perovskite-phase BaTiO3 with 2 niobium substituted for titanium and 1 barium vacancy for every 8 formula units, zero-stress geometry with Cm symmetry, lowest-energy atomic arrangement found, axes chosen so that apc ≤ bpc ≤ cpc by r2SCAN+rVV10 (remark: not checked against measurements; includes local shifts around the defects) => mean polar displacement of Ti along a 0.077 Å, mean polar displacement of Ti along b 0.077 Å, mean polar displacement of Ti along c 0.110 Å
SiHCl on Ni(111) by rev-vdW-DF2 (remark: some starts fell apart, so it may be short-lived) => net Bader charge on the adsorbate 0.29 e, work function change on adsorption (one adsorbate per 0.85 nm²) -0.17 eV, highest harmonic wavenumber of the adsorbate 2112 cm-1
zinc-blende GaAs, Na interstitial defect, defect charge +1, concentration 1e20 cm⁻³, carrier-phonon scattering not included by r2SCAN + T-matrix and Boltzmann transport (remark: this method missed its lab check on dopants that give free carriers; the defect's scattering is probably a little low) => lattice thermal conductivity at 300 K (with only the defect's force-constant change, as if it had no mass) 32.1 W/(m K)
polar o-Hf0.5Zr0.5O2 with 6.25% of the cations replaced by Ti, Hf15Zr15Ti2O64 SQS (one configuration), (001) film strained biaxially by -3%, collective polarization reversal with role reversal of polar and spacer layers by GGA-PBEsol (remark: the same calculation in r2SCAN+rVV10 missed its lab check; real films switch at far lower fields) => intrinsic coercive field from the path's steepest slope (forward) 16.4 MV/cm, intrinsic coercive field from the path's steepest slope (backward) 16.6 MV/cm
amorphous gallium-zinc oxide (1:1 Ga:Zn), Ga atom (bonded to 4 O; 3.09 Å from the defect) at an O vacancy holding one H (charge -1; as H on metal; the missing O was bonded to 2 Ga and 2 Zn; nearest metals Ga at 1.3 Å, Zn at 1.8 Å, Zn at 2.1 Å, Zn at 3.2 Å and Zn at 3.4 Å) by HSE06 on r2SCAN geometries (remark: such values missed their lab check; a learned potential made the glass; metals trap two of the electrons, and in HSE06 such forms are almost never as stable as charge +1) => quadrupole coupling C_Q of ⁷¹Ga -14.6 MHz
a free-standing (011) film of 8 cation layers cut from polar orthorhombic (Pca21) HfO2, polar axis c, with 1 × (O²⁻ added on the positive face and O²⁻ taken off on the negative face) per 37 Å² cell by one-shot HSE06 on r2SCAN+rVV10 orbitals and geometries (remark: not checked against measurements; it may have no barrier to the lower form; only metastable; the k-mesh can miss a band edge) => electron affinity (from the bulk band edge, polarization's positive face) 1.84 eV, electron affinity (from the bulk band edge, polarization's negative face) 0.17 eV
Si2 Ti1 (space group No. 70), V_Si–N complex, relative to the vacancy-free host, N adjacent to 1 Si and 3 Ti, NH3 as N source and H2 as by-product, pure Si as reservoir for the removed Si by PBEsol on rescaled r2SCAN geometries (remark: not checked against measurements) => solution energy (without zero-point energy) 3.38 eV, solution energy (with zero-point energy from r2SCAN) 2.95 eV
AlN(0001) with a full mixed monolayer on the first-layer Al atoms (75% NH2, 25% NH3), band of the umbrella of NH3 bonded to Al (3 modes per cell), 1.0 nm² per periodic cell by r2SCAN+rVV10 (remark: the slab has an unscreened polarization field) => harmonic wavenumber of the band's lowest mode 1268 cm-1, harmonic wavenumber of the band's highest mode 1274 cm-1, harmonic wavenumber (as seen by a field normal to the surface) 1274 cm-1, harmonic wavenumber (as seen by a field parallel to the surface) 1269 cm-1
4H-SiC(000-1) with bilayer-height steps and H termination away from the reaction site, reaction SiH4(g) → SiH3* + H* (dissociative adsorption; SiH3 goes to the Si atom and H to the C atom) at an atom of a step's edge and the lower terrace's nearest (bare Si and bare C), in-plane supercell area 2.62 nm² by RPBE//r2SCAN+rVV10 (remark: not checked against measurements) => adsorption energy before reaction (negative if bound) 0.11 eV, reaction energy (from the separated reactants to the product) -2.75 eV
gaseous LuH2⁺, singlet, cation of: lutetium dihydride by ωB97X-D3(BJ) => Hirshfeld charge on the Lu atom 1.34 e, Hirshfeld charge on each H atom -0.17 e
a-Al2O3 (7.2 OH/nm²), reaction [C2H3O2]* + Mo(C6H6)2 → [C2H3O2]Mo(C6H6)* + C6H6 at a full inhibitor layer of acetic acid (bound by AcOH + OH* → C2H3O2* + H2O; 5.4 per nm²), at a gas pressure of 10 Pa, in a 1.11 nm² simulation cell by transition-state theory on optB88-vdW//r2SCAN+rVV10 (remark: not checked against measurements; a structure isn't fully relaxed; from a constrained structure, not a true saddle; one patch of a glass that a learned potential made; the reference layer relaxed to a lower form; the slab has a lower form; with estimated vibrations) => log10 of the reaction probability per collision (250 °C) -11.4
w-GaN:Y with Y at 8.33% of cation sites, fully relaxed, one Ga44Y4N48 SQS, uniform switching through the layered hexagonal (P6_3/mmc) structure by GGA-PBEsol (remark: the same calculation in r2SCAN+rVV10 missed its lab check; real films switch at far lower fields) => intrinsic coercive field from the path's steepest slope (forward) 34.6 MV/cm, intrinsic coercive field from the path's steepest slope (backward) 34.5 MV/cm
the reaction IrCl3* → IrCl2* + Cl* on Ir(111) by harmonic transition-state theory on RPBE//rev-vdW-DF2 (remark: it probably has a faster way to split) => log10 of the forward rate constant in s⁻¹ (200 °C) 8.3, log10 of the forward rate constant in s⁻¹ (300 °C) 9.1, log10 of the forward rate constant in s⁻¹ (400 °C) 9.6, log10 of the reaction probability per collision from the gas (300 °C) 0.0
self-trapped hole center in the peroxide configuration (q = +2) in amorphous In-Ga-Zn oxide (2:3:1 cation ratio), within a few Å of a VBM O site, initial bond lengths: O–Zn 1.92 and 1.94 Å, O–In 2.02 Å by DD-PBE0 (remark: a learned potential made the glass; not checked against measurements, and a related check on crystals missed; one site in one model) => transition level below conduction band (+2/0) 2.36 eV, transition level above valence band (+2/0) 1.48 eV
MoO2Cl2 on Si/Mo(110) at an Si precoverage of 16.9 atoms/nm², slab cell with a surface area of 1.12 nm² by RPBE//rev-vdW-DF2 (remark: the same calculation in rev-vdW-DF2 missed its lab check on clean surfaces; the surface itself rearranges; the layer rearranges into a higher form than its reference, and a lower one may exist; a ligand has nearly left the adsorbed molecule; it may split as it lands) => change in adsorption energy from the clean surface (positive if weaker) 2.58 eV
bare (100) face of TiN, reaction Ru(EtCp)(dmpd) → Ru(dmpd)* + EtCp* (Ru(EtCp)(dmpd) = (2,4-dimethylpentadienyl)(ethylcyclopentadienyl)ruthenium) at a full inhibitor layer of acetic acid (bound by AcOH → C2H3O2* + ½ H2; 5.6 per nm²), at a gas pressure of 10 Pa, in a 1.78 nm² simulation cell by transition-state theory on rev-vdW-DF2//r2SCAN+rVV10 (remark: not checked against measurements; a surface atom is drawn up, over an unknown barrier; from a constrained structure, not a true saddle; its electronic state is in doubt; with estimated vibrations) => log10 of the rate constant of the reaction from the adsorbed state in s⁻¹ (250 °C) -51.9